{"formula": "Hf1 O4 Zr1", "sg": "Pc, #7", "case": "Al_Zr–W_Hf center, polar orthorhombic phase, Hf and Zr in alternate (001) planes, charge -3, spin 1, about C1 symmetry, nucleus: Zr with 7 O at 2.06 to 2.45 Å and 1 W at 2.77 Å, 2.77 Å from the atom with the most spin", "xc": "PBEsol on HSE06 geometries", "remark": "hardly checked against measurements for such a metal; the isotropic part is numerically unsure by about 3 MHz; the isotropic part lacks core polarization", "isotropic hyperfine parameter a for zirconium-91 [MHz]": 4.53}
{"formula": "monoclinic ZrO2", "sg": "P21/c", "case": "Al on Zr's site next to interstitial F, charge -1, spin 1/2, about C1 symmetry, nucleus: Zr with 7 O at 2.09 to 2.29 Å and 1 F at 2.15 Å, 2.21 Å from the atom with the most spin", "xc": "hybrid DFT (HSE06)", "remark": "this charge is never the stable one; the isotropic part is numerically unsure by about 3 MHz; the isotropic part lacks core polarization", "isotropic hyperfine parameter a for zirconium-91 [MHz]": 12.7}